Computed values

compound & space group & case & measured & method & result \\
\hline
FeO$_{3}$Tl & No. 62 & - & - & r2SCAN+U & heat of formation -1.26 eV atom⁻¹ \\
Al$_{7}$GeSc$_{3}$Zn & No. 63 & - & - & DFT (r2SCAN) & B$_{0}$ 93 GPa \\
Sc3ZrTc8 & P3m1 & - & - & DFT (r2SCAN) & V/N 16.8 Å³/atom \\
Ba3Ge & Cmcm & (010) surface & - & r2SCAN+rVV10 & vacuum work function 2.68 eV \\
PtTe$_{3}$ & No. 12 & - & - & r2SCAN+rVV10 & net magnetic moment μ 0.00 Bohr magnetons per atom \\
Bi$_{15}$O$_{24}$Y & No. 6 & (001) surface plane & - & DFT (r2SCAN) & γ$_{surf}$ 0.40 J/m² \\
S$_{6}$Sn$_{4}$Ti & No. 9 & - & - & r2SCAN+rVV10 & net magnetic moment μ 0.00 Bohr magnetons per atom \\
F$_{3}$N & No. 205 & - & - & r2SCAN+rVV10 & heat of formation -0.56 eV atom⁻¹ \\
Ba$_{2}$Bi$_{3}$ & No. 220 & - & - & DFT (r2SCAN) & width of the energy window where the principal components of Re ε differ in sign 0.00 eV; chroma C* 5; lightness L* 63; a* value 5; yellowness (b*) 1; plasma energy (minimum over polarisation directions) 1.42 eV \\
MoNaO$_{2}$ & No. 2 & - & - & hybrid DFT (HSE06) & heat of formation -1.77 eV atom⁻¹ \\
As$_{2}$CaNi$_{2}$ & No. 139 & - & - & DFT-PBEsol & heat of formation -0.71 eV atom⁻¹ \\
Sr2Hf7O16 & R-3 & - & - & DD-r2SCANH with spin-orbit coupling & smallest vertical gap relative to the band gap E$_{g}$, both from DD-r2SCANH 0.23 eV \\
As$_{2}$ZnZr & No. 156 & - & - & hybrid DFT (HSE06) & V/N 21.9 Å³/atom \\
FeTa2O6 & P42/mnm & - & - & r2SCAN+U & computed band gap E$_{g}$ 2.09 eV \\
ZrAt2 & P63/mmc & - & - & HSE06+D3 & V/N 30.6 Å³/atom \\
Tl2GeTe3 & Pnma & - & Tl2GeTe3 (orthorhombic): density = 7.61 g/cm³ (single crystal, calculated from lattice parameters, X-ray) & DFT (r2SCAN) & crystallographic density D$_{x}$ 7.06 g/cm³; E$_{hull}$ (compound itself excluded from the hull) -9 meV per atom; atomisation energy per atom 2.74 eV atom⁻¹ \\
MgCd2Sb2 & P42/nmc & - & - & DFT (r2SCAN) & crystallographic density D$_{x}$ 5.39 g/cm³; E$_{hull}$ (compound itself excluded from the hull) 1 meV per atom; atomisation energy per atom 2.02 eV atom⁻¹ \\
AgMg$_{2}$Rh & No. 225 & - & - & DFT-PBEsol & net magnetic moment μ 0.00 Bohr magnetons per atom \\
HfO$_{12}$S$_{4}$Zr$_{7}$ & No. 17 & temperature: 300 & - & Boltzmann equation in r2SCAN & average lattice thermal conductivity at room temperature (r2SCAN) 3.14 W m⁻¹ K⁻¹; r2SCAN average phonon linewidth-to-frequency ratio at room temperature 3.6 %; coherence fraction κ$_{C}$/(κ$_{P}$ + κ$_{C}$) at room temperature from r2SCAN BTE calculations 31.51 % \\
Al$_{4}$C$_{5}$Hf$_{2}$ & No. 166 & (0001) surface plane & - & r2SCAN+D4 & vacuum work function 4.14 eV \\
O$_{3}$RaV & No. 194 & - & - & DFT (r2SCAN) & shear modulus μ 71 GPa; Young modulus 181 GPa \\
Hf$_{5}$N$_{4}$ & No. 87 & - & - & DFT (r2SCAN) & V/N 12.8 Å³/atom \\
AgNaSb$_{2}$ & No. 19 & - & - & r2SCAN's bands fitted to HSE06's (with spin-orbit coupling) & E$_{CBM}$ − E$_{VBM}$ of the bands used (HSE06+SOC) 0.31 eV \\
NaPrS$_{2}$ & No. 123 & - & - & r2SCAN+rVV10 & crystallographic density D$_{x}$ 3.96 g/cm³; E$_{hull}$ (compound itself excluded from the hull) 80 meV per atom \\